Simulation summary

compound, space group, case, measured, method, remark, result
rock-salt InN, Fm-3m, -, "InN (P63mc): cohesive energy = 3.86 eV per atom (heats of formation); InN (wurtzite, P63mc): density = 6.916 g/cm³ (X-ray density)", r²SCAN, -, volumetric mass density 8.48 g/cc; atomisation energy per atom 3.52 eV/atom
ζ-Nb₂O₅, -, Ruᵢ, -, "the study of a defect (r2SCAN, against HSE06's band edges, with one trapped carrier's self-interaction removed)", -, defect formation enthalpy at mid-gap E_F under the growth conditions most favourable to the defect -0.83 eV; mid-gap formation enthalpy ΔH_f of the Ru interstitial (Δμ_Ru = 0 relative to the element) -0.83 eV
rhombohedral As2 Cd1 K4, #166, -, -, r²SCAN, -, hydrogenic donor binding energy 71.8 meV; effective donor Bohr radius a_D 13.4 Å; ε_static (point-charge screening) 7.7
DyAgTe2, P-421m, -, -, "HSE06 with spin-orbit coupling where it matters, averaged at 300 K, over all directions", without spin-orbit coupling, average hole effective mass (HSE06) 0.44 m₀
orthorhombic Ga2 Ge1 Na2 S6, #43, -, -, r²SCAN, -, shear modulus of elasticity 10 GPa; Young's modulus E 27 GPa
cubic Ca3 Ge4 Ru4, #217, -, -, r²SCAN, -, K_0 117 GPa
cubic Ag1 Pr4 Ru1, #216, -, -, r2SCAN+rVV10, 4f moments left out, net magnetization 0.00 μB/atom
cubic N3 O1 Ti3, #217, -, -, r²SCAN, -, "surface energy of the most stable facet and termination 1.08 J/m^2; Φ (lowest-energy face, lowest-energy termination) 3.91 eV"